DFT results

When CaPbSe2 in P4/mmm is calculated with r2SCAN+rVV10, the atomic volume is 27.6 Å3/atom.
We ran r2SCAN+U on CsTaW6SbO24(NO2) in R3 and found that its atomic volume is 15.3 Å3/atom.
When the bismuth manganese gallium oxide BiMnGaO₅ in Pbam is calculated with r2SCAN+U, the atomic volume is 11.5 Å3/atom.
We ran r2SCAN+rVV10 on Zn4In15GaO4N16 in P1 and found that its atomic volume is 14.5 Å3/atom.